DFT results

Task: estimate the r2SCAN-L result for FeCo$_{2}$Ni (P4/mmm) (remark: doubtful: it includes the strain energy of another functional's geometry).
Answer: formation energy 0.0 eV per atom